First-principles data

r2SCAN on HSE06 geometries predicts that a pair made of hafnium on the indium site and the fluorine interstitial in cubic In2O3 (charge +1, spin 1/2, on the In site with 6 O at a mean 2.19 Å, about C1 symmetry, nucleus: In with 6 O at 2.11 to 2.34 Å, 2.34 Å from the atom with the most spin) (remark: a lower, rearranged state exists; the sign means little, as η is near 1) has a quadrupolar coupling constant C_Q of ¹¹⁵In of 137 MHz.